Calculated properties

Formula	Symmetry	System	Theory	Remark	Result	experiment
lead sulphide	R3m, No. 160	-	vdW-DF-C09	-	lowest optical phonon frequency at Γ (imaginary shown as negative) 35.00 cm-1	-
Co3 Fe2 Pt1	P4mm, No. 99	-	SevenNet-0 (machine-learned potential)	doubtful: it relaxed to a cell whose proportions differ from the given one's by over 8%	lowest optical phonon frequency at Γ (imaginary shown as negative) 80.07 cm-1	-
hafnium orthosilicate	P4/nbm, No. 125	-	r²SCAN	-	lowest optical phonon frequency at Γ (imaginary shown as negative) 124.9 cm-1; direction-averaged optical dielectric constant 4.126; long-wavelength index of refraction (isotropic average) 2.031; birefringence Δn (ne − no) -0.067	HfSiO4 (phase not stated): electronic permittivity 3.8
Ni1 Sn1	P6_3/mmc, No. 194	constrained to the IrSn lattice	BEEF-vdW	-	lowest optical phonon frequency at Γ (imaginary shown as negative) 94.75 cm-1	-